DFT results

| Compound | Symmetry | System | Theory | Remark | Result |
|---|---|---|---|---|---|
| alpha-quartz SiO<sub>2</sub> | P3<sub>2</sub>21 | substitutional aluminum impurity at the silicon site complexed with an oxygen-site vacancy (Al<sub>Si</sub>–V<sub>O</sub>), charge 0, spin 1/2, about C1 symmetry, nucleus: O with 1 Si at 1.60 Å and 1 Al at 1.68 Å, 3.35 Å from the atom with the most spin | DD-PBE0 on HSE06 geometries | this charge is never the stable one | a<sub>iso</sub>(¹⁷O) -23.0 MHz; ¹⁷O axial hyperfine parameter b with A∥ = a + 2b -4.71 MHz; ¹⁷O NQCC -3.82 MHz; net spin within the atom's Voronoi cell 0.031 electrons |
| theta-Al<sub>2</sub>O<sub>3</sub> | - | oxygen-site vacancy (V<sub>O</sub>), charge -1, spin 1/2, on the O site with 3 Al at a mean 1.79 Å, about Cs symmetry, nucleus: O with 4 Al at 1.79 to 2.07 Å, 2.07 Å from the atom with the most spin, mean of 2 alike | r2SCAN on HSE06 geometries | in a test radical the isotropic part was over 25% off the all-electron value | a<sub>iso</sub>(¹⁷O) -47.3 MHz; ¹⁷O axial hyperfine parameter b with A∥ = a + 2b -3.36 MHz |
| monoclinic HfO<sub>2</sub> | P2<sub>1</sub>/c | molybdenum interstitial (Mo<sub>i</sub>), charge +2, spin 1, about Ci symmetry, nucleus: O with 4 Hf at 2.16 to 2.30 Å, 3.12 Å from the atom with the most spin, mean of 2 alike | PBEsol on HSE06 geometries | the ground state is unsure | a<sub>iso</sub>(¹⁷O) -3.31 MHz; ¹⁷O axial hyperfine parameter b with A∥ = a + 2b -1.72 MHz; ¹⁷O NQCC -0.70 MHz; net spin within the atom's Voronoi cell 0.027 electrons |